| compound | case | functional | remark | result |
|---|---|---|---|---|
| α-alumina | F_O-v_Al pair, 0 charge state, S = 1, near-C1 symmetry | PBEsol on HSE06 geometries | - | net spin on all the Al atoms -0.01 electrons; net spin on all the F atoms 0.00 electrons; net spin on all the O atoms 2.01 electrons |
| w-aluminum nitride | C_N-v_Al pair, -1 charge state, S = 1/2, symmetry close to Cs | DD-PBE0 on HSE06 geometries | this charge is never the stable one | net spin on all the Al atoms 0.00 electrons; net spin on all the C atoms -0.03 electrons; net spin on all the N atoms 1.03 electrons |